Simulation summary

1. O at an interstitial site in amorphous In-Zn oxide (In:Zn = 1:3 at. ratio), averaged across sites: HSE06 (relaxed in HSE06) + transition-state theory with r²SCAN prefactors (remark: a learned potential made the glass; not checked against measurements; it may sooner change its charge at some sites; a lower hop is often missed) log10 Γ for the lowest-barrier hop of the extra oxide ion, Γ in s⁻¹, q = -2, 100 °C 3.6, log10 Γ for the lowest-barrier hop of the extra oxide ion, Γ in s⁻¹, q = -2, 250 °C 6.2, log10 Γ for the lowest-barrier hop of the extra oxide ion, Γ in s⁻¹, q = -2, 400 °C 7.7
2. an O vacancy holding one H in amorphous In-W oxide (In:W = 14:1), mean over sites: HSE06 + transition-state theory with r²SCAN prefactors (remark: a learned potential made the glass; not checked against measurements; only 6 of 12 sites gave a value; in r2SCAN it would probably ionise first at most sites) base-10 logarithm of the transition-state-theory rate (per second) for metal-bound H to hydroxyl conversion over the lowest barrier, q = +1, 100 °C -3.9, base-10 logarithm of the transition-state-theory rate (per second) for metal-bound H to hydroxyl conversion over the lowest barrier, q = +1, 250 °C 0.9, base-10 logarithm of the transition-state-theory rate (per second) for metal-bound H to hydroxyl conversion over the lowest barrier, q = +1, 400 °C 3.7
3. an O vacancy holding one H in amorphous Ga-Zn oxide (Ga:Zn = 2:1), mean over sites: HSE06 (relaxed in HSE06) + transition-state theory with r²SCAN prefactors (remark: a learned potential made the glass; not checked against measurements) log10 of the hop rate (s⁻¹) for the lowest-barrier H jump between metal atoms, charge state +1, 100 °C -12.1, log10 of the hop rate (s⁻¹) for the lowest-barrier H jump between metal atoms, charge state +1, 400 °C -0.8
4. O-vacancy defect in a-In-Al-Zn-O of metal composition In:Al:Zn = 3:1:2 (atomic), averaged across sites: r²SCAN + transition-state theory (remark: a learned potential made the glass; not checked against measurements) log₁₀ Γ_v (Γ_v in s⁻¹), minimum-barrier vacancy hop, charge +2, T = 100 °C 4.8, log₁₀ Γ_v (Γ_v in s⁻¹), minimum-barrier vacancy hop, charge +2, T = 250 °C 7.1
5. interstitial H in amorphous In-Mg oxide (In:Mg = 5:1), mean over sites: HSE06 (relaxed in HSE06) + transition-state theory with r²SCAN prefactors (remark: a learned potential made the glass; not checked against measurements; in r2SCAN it would probably ionise first at some sites; leaves out hops that are too fast for the theory, which lowers the mean) log10 of the hop rate (s⁻¹) for the lowest-barrier H jump between metal atoms, charge state -1, 100 °C 3.0, log10 of the hop rate (s⁻¹) for the lowest-barrier H jump between metal atoms, charge state -1, 250 °C 5.8, log10 of the hop rate (s⁻¹) for the lowest-barrier H jump between metal atoms, charge state -1, 400 °C 7.3
6. O-site F in amorphous In-Ga mixed oxide ([In]:[Ga] = 3:1), averaged across sites: HSE06 + transition-state theory with r²SCAN prefactors (remark: a learned potential made the glass; not checked against measurements; a lower hop is often missed; one hop doesn't show how mobile it is) lg of the lowest-barrier F migration-hop rate in s⁻¹, charge +1, at 100 °C -10.5, lg of the lowest-barrier F migration-hop rate in s⁻¹, charge +1, at 250 °C -3.7, lg of the lowest-barrier F migration-hop rate in s⁻¹, charge +1, at 400 °C 0.0
7. F_O defect in a-In-Ga-Zn-O with a cation ratio of In:Ga:Zn = 1:1:4, averaged across sites: r²SCAN + transition-state theory (remark: a learned potential made the glass; not checked against measurements; a lower hop is often missed; one hop doesn't show how mobile it is) lg of the lowest-barrier F migration-hop rate in s⁻¹, charge +1, at 100 °C -5.6, lg of the lowest-barrier F migration-hop rate in s⁻¹, charge +1, at 250 °C -0.2, lg of the lowest-barrier F migration-hop rate in s⁻¹, charge +1, at 400 °C 2.9
8. O interstitial in amorphous InGaZnO4 (cooling rate 3 K/ps), averaged across sites: HSE06 + transition-state theory with r²SCAN prefactors (remark: a learned potential made the glass; not checked against measurements; it may sooner change its charge at some sites; a lower hop is often missed) log10 Γ for the lowest-barrier hop of the extra oxide ion, Γ in s⁻¹, q = -2, 100 °C 2.6, log10 Γ for the lowest-barrier hop of the extra oxide ion, Γ in s⁻¹, q = -2, 250 °C 5.5, log10 Γ for the lowest-barrier hop of the extra oxide ion, Γ in s⁻¹, q = -2, 400 °C 7.1
9. Cl interstitial in amorphous In-Ga-Zn-O (In:Ga:Zn = 5:1:6), averaged across sites: HSE06 (relaxed in HSE06) + transition-state theory with r²SCAN prefactors (remark: a learned potential made the glass; not checked against measurements; a lower hop is often missed; one hop doesn't show how mobile it is) lg of the lowest-barrier Cl migration-hop rate in s⁻¹, charge -1, at 100 °C -8.3, lg of the lowest-barrier Cl migration-hop rate in s⁻¹, charge -1, at 250 °C -2.1, lg of the lowest-barrier Cl migration-hop rate in s⁻¹, charge -1, at 400 °C 1.3
10. O interstitial in amorphous In-Ga-Zn-O (In:Ga:Zn = 1:1:2), averaged across sites: r²SCAN + transition-state theory (remark: a learned potential made the glass; not checked against measurements; it may sooner change its charge at most sites; a lower hop is often missed) decimal logarithm of the lowest-barrier hop rate per second for the O–O dimer bond shifting to another pair of O, charge 0, at 100 °C -0.4, decimal logarithm of the lowest-barrier hop rate per second for the O–O dimer bond shifting to another pair of O, charge 0, at 250 °C 3.5, decimal logarithm of the lowest-barrier hop rate per second for the O–O dimer bond shifting to another pair of O, charge 0, at 400 °C 5.7
11. interstitial H in amorphous Ga-Sn oxide (Ga:Sn = 1:1), mean over sites: HISS + transition-state theory with r²SCAN prefactors (remark: a learned potential made the glass; not checked against measurements; only 5 of 12 sites gave a value) base-10 logarithm of the transition-state-theory rate (per second) for metal-bound H to hydroxyl conversion over the lowest barrier, q = -1, 100 °C 1.5, base-10 logarithm of the transition-state-theory rate (per second) for metal-bound H to hydroxyl conversion over the lowest barrier, q = -1, 250 °C 4.9, base-10 logarithm of the transition-state-theory rate (per second) for metal-bound H to hydroxyl conversion over the lowest barrier, q = -1, 400 °C 6.8
12. O vacancy holding one H in amorphous In-Hf oxide (In:Hf = 5:1), averaged across sites: DD-PBE0 + transition-state theory with r²SCAN prefactors (remark: a learned potential made the glass; not checked against measurements; in r2SCAN it would probably ionise first at some sites) base-10 logarithm of the transition-state-theory rate (per second) for metal-bound H to hydroxyl conversion over the lowest barrier, q = +1, 100 °C -2.6, base-10 logarithm of the transition-state-theory rate (per second) for metal-bound H to hydroxyl conversion over the lowest barrier, q = +1, 250 °C 1.8, base-10 logarithm of the transition-state-theory rate (per second) for metal-bound H to hydroxyl conversion over the lowest barrier, q = +1, 400 °C 4.3
13. O-vacancy defect in a-In-Ga-Zn-O of metal composition In:Ga:Zn = 2:1:1 (atomic), averaged across sites: DD-PBE0 + transition-state theory with r²SCAN prefactors (remark: a learned potential made the glass; not checked against measurements; in r2SCAN it would probably ionise first at most sites; a larger cell would probably lower r2SCAN's barrier at most sites) log₁₀ Γ_v (Γ_v in s⁻¹), minimum-barrier vacancy hop, charge 0, T = 100 °C -12.3, log₁₀ Γ_v (Γ_v in s⁻¹), minimum-barrier vacancy hop, charge 0, T = 250 °C -4.7, log₁₀ Γ_v (Γ_v in s⁻¹), minimum-barrier vacancy hop, charge 0, T = 400 °C -0.5
14. interstitial N2 molecule in amorphous In-Ga-Zn oxide (In:Ga:Zn = 2:2:1), mean over near-void sites: HISS + transition-state theory with r²SCAN prefactors (remark: a learned potential made the glass; not checked against measurements; a lower hop is often missed; one hop doesn't show how mobile it is) lg of the lowest-barrier N2 hop rate in s⁻¹ at 100 °C and charge 0 -5.2, lg of the lowest-barrier N2 hop rate in s⁻¹ at 250 °C and charge 0 -0.1, lg of the lowest-barrier N2 hop rate in s⁻¹ at 400 °C and charge 0 2.7
15. F on O's site in amorphous In-Ga-Zn oxide (In:Ga:Zn = 1:2:1), mean over sites: r²SCAN + transition-state theory (remark: a learned potential made the glass; not checked against measurements; a lower hop is often missed; one hop doesn't show how mobile it is) lg of the lowest-barrier F migration-hop rate in s⁻¹, charge +1, at 100 °C -10.1, lg of the lowest-barrier F migration-hop rate in s⁻¹, charge +1, at 250 °C -3.4, lg of the lowest-barrier F migration-hop rate in s⁻¹, charge +1, at 400 °C 0.3
16. Cl on O's site in amorphous In-Ga-Zn oxide (In:Ga:Zn = 1:3:6), mean over sites: r²SCAN + transition-state theory (remark: a learned potential made the glass; not checked against measurements; a lower hop is often missed; one hop doesn't show how mobile it is) lg of the lowest-barrier Cl migration-hop rate in s⁻¹, charge +1, at 100 °C -2.7, lg of the lowest-barrier Cl migration-hop rate in s⁻¹, charge +1, at 250 °C 1.8, lg of the lowest-barrier Cl migration-hop rate in s⁻¹, charge +1, at 400 °C 4.4
17. oxygen vacancy in amorphous Ga–Zn–O (Ga:Zn = 5:1), averaged across sites: r²SCAN + transition-state theory (remark: a learned potential made the glass; not checked against measurements; leaves out hops that are too fast for the theory, which lowers the mean) log₁₀ Γ_v (Γ_v in s⁻¹), minimum-barrier vacancy hop, charge +2, T = 100 °C 3.7
18. interstitial F in amorphous In-Ga-Zn oxide (In:Ga:Zn = 2:1:3), mean over sites: r²SCAN + transition-state theory (remark: a learned potential made the glass; not checked against measurements; a lower hop is often missed; one hop doesn't show how mobile it is) lg of the lowest-barrier F migration-hop rate in s⁻¹, charge -1, at 100 °C 0.5, lg of the lowest-barrier F migration-hop rate in s⁻¹, charge -1, at 250 °C 4.1, lg of the lowest-barrier F migration-hop rate in s⁻¹, charge -1, at 400 °C 6.1
19. H interstitial in amorphous SnO2, averaged across sites: HSE06 (relaxed in HSE06) + transition-state theory with r²SCAN prefactors (remark: a learned potential made the glass; not checked against measurements) log10 of the proton hop rate (s⁻¹) to another O, lowest-barrier hop, charge state +1, 100 °C 5.3, log10 of the proton hop rate (s⁻¹) to another O, lowest-barrier hop, charge state +1, 250 °C 7.4, log10 of the proton hop rate (s⁻¹) to another O, lowest-barrier hop, charge state +1, 400 °C 8.6
20. interstitial H in amorphous In2O3 (in cells of 150 atoms), averaged across sites: r²SCAN + transition-state theory (remark: a learned potential made the glass; not checked against measurements) log10 of the proton hop rate (s⁻¹) to another O, lowest-barrier hop, charge state +1, 100 °C 4.1, log10 of the proton hop rate (s⁻¹) to another O, lowest-barrier hop, charge state +1, 250 °C 6.6, log10 of the proton hop rate (s⁻¹) to another O, lowest-barrier hop, charge state +1, 400 °C 8.0
21. O vacancy holding one H in amorphous In-Si oxide (In:Si = 14:1), averaged across sites: HISS + transition-state theory with r²SCAN prefactors (remark: a learned potential made the glass; not checked against measurements; in r2SCAN it would probably ionise first at some sites) log10 of the hop rate (s⁻¹) for the lowest-barrier H jump between metal atoms, charge state +1, 100 °C -7.6, log10 of the hop rate (s⁻¹) for the lowest-barrier H jump between metal atoms, charge state +1, 250 °C -1.7, log10 of the hop rate (s⁻¹) for the lowest-barrier H jump between metal atoms, charge state +1, 400 °C 1.5
22. oxygen vacancy in amorphous In–Nb–O (In:Nb = 5:1), averaged across sites: DD-PBE0 + transition-state theory with r²SCAN prefactors (remark: a learned potential made the glass; not checked against measurements; leaves out hops that are too fast for the theory, which lowers the mean) log₁₀ Γ_v (Γ_v in s⁻¹), minimum-barrier vacancy hop, charge +2, T = 100 °C 5.0, log₁₀ Γ_v (Γ_v in s⁻¹), minimum-barrier vacancy hop, charge +2, T = 250 °C 6.9, log₁₀ Γ_v (Γ_v in s⁻¹), minimum-barrier vacancy hop, charge +2, T = 400 °C 8.2
23. interstitial O in amorphous In-Ga-Zn oxide (In:Ga:Zn = 1:4:1), mean over sites: HSE06 (relaxed in HSE06) + transition-state theory with r²SCAN prefactors (remark: a learned potential made the glass; not checked against measurements; it may sooner change its charge at some sites; a lower hop is often missed; leaves out hops that are too fast for the theory, which lowers the mean) log10 Γ for the lowest-barrier hop of the extra oxide ion, Γ in s⁻¹, q = -2, 100 °C 0.5, log10 Γ for the lowest-barrier hop of the extra oxide ion, Γ in s⁻¹, q = -2, 250 °C 4.1, log10 Γ for the lowest-barrier hop of the extra oxide ion, Γ in s⁻¹, q = -2, 400 °C 6.0
24. O interstitial in amorphous In-Ga-Zn-O (In:Ga:Zn = 2:3:1), averaged across sites: DD-PBE0 + transition-state theory with r²SCAN prefactors (remark: a learned potential made the glass; not checked against measurements; it may sooner change its charge at some sites; a lower hop is often missed) log10 Γ for the lowest-barrier hop of the extra oxide ion, Γ in s⁻¹, q = -2, 100 °C 1.3, log10 Γ for the lowest-barrier hop of the extra oxide ion, Γ in s⁻¹, q = -2, 250 °C 4.6, log10 Γ for the lowest-barrier hop of the extra oxide ion, Γ in s⁻¹, q = -2, 400 °C 6.4
25. (O2)_i in a-GaZnO (Ga:Zn = 1:1), mean over near-void sites: DD-PBE0 + transition-state theory with r²SCAN prefactors (remark: a learned potential made the glass; not checked against measurements; it may sooner change its charge at most sites; a lower hop is often missed; one hop doesn't show how mobile it is) lg of the lowest-barrier O2 hop rate in s⁻¹ at 100 °C and charge 0 -5.1, lg of the lowest-barrier O2 hop rate in s⁻¹ at 250 °C and charge 0 -0.2, lg of the lowest-barrier O2 hop rate in s⁻¹ at 400 °C and charge 0 2.6
26. F interstitial in amorphous In-Ga-Zn-O (In:Ga:Zn = 3:1:1), averaged across sites: HSE06 + transition-state theory with r²SCAN prefactors (remark: a learned potential made the glass; not checked against measurements; a lower hop is often missed; one hop doesn't show how mobile it is) lg of the lowest-barrier F migration-hop rate in s⁻¹, charge -1, at 100 °C 1.0, lg of the lowest-barrier F migration-hop rate in s⁻¹, charge -1, at 250 °C 4.5, lg of the lowest-barrier F migration-hop rate in s⁻¹, charge -1, at 400 °C 6.3
27. O at an interstitial site in amorphous In-Ga oxide (In:Ga = 1:2 at. ratio), averaged across sites: DD-PBE0 + transition-state theory with r²SCAN prefactors (remark: a learned potential made the glass; not checked against measurements; it may sooner change its charge at some sites; a lower hop is often missed) log10 Γ for the lowest-barrier hop of the extra oxide ion, Γ in s⁻¹, q = -2, 100 °C -1.3, log10 Γ for the lowest-barrier hop of the extra oxide ion, Γ in s⁻¹, q = -2, 250 °C 2.9, log10 Γ for the lowest-barrier hop of the extra oxide ion, Γ in s⁻¹, q = -2, 400 °C 5.2
28. Cl at an interstitial site in amorphous In-Zn oxide (In:Zn = 1:5 at. ratio), averaged across sites: HISS + transition-state theory with r²SCAN prefactors (remark: a learned potential made the glass; not checked against measurements; a lower hop is often missed; one hop doesn't show how mobile it is) lg of the lowest-barrier Cl migration-hop rate in s⁻¹, charge -1, at 100 °C -6.5, lg of the lowest-barrier Cl migration-hop rate in s⁻¹, charge -1, at 250 °C -0.7, lg of the lowest-barrier Cl migration-hop rate in s⁻¹, charge -1, at 400 °C 2.5
29. an O vacancy holding one H in amorphous In-W-Zn oxide (In:W:Zn = 3:1:2), mean over sites: r²SCAN + transition-state theory (remark: a learned potential made the glass; not checked against measurements) log10 of the hop rate (s⁻¹) for the lowest-barrier H jump between metal atoms, charge state +1, 100 °C -4.6, log10 of the hop rate (s⁻¹) for the lowest-barrier H jump between metal atoms, charge state +1, 250 °C 0.3, log10 of the hop rate (s⁻¹) for the lowest-barrier H jump between metal atoms, charge state +1, 400 °C 3.0
30. an interstitial O2 molecule in amorphous In-Ga-Zn oxide (In:Ga:Zn = 3:2:1), mean over sites beside voids: HSE06 + transition-state theory with r²SCAN prefactors (remark: a learned potential made the glass; not checked against measurements; it may sooner change its charge at most sites; a lower hop is often missed; one hop doesn't show how mobile it is) lg of the lowest-barrier O2 hop rate in s⁻¹ at 100 °C and charge 0 -14.0, lg of the lowest-barrier O2 hop rate in s⁻¹ at 250 °C and charge 0 -6.5, lg of the lowest-barrier O2 hop rate in s⁻¹ at 400 °C and charge 0 -2.4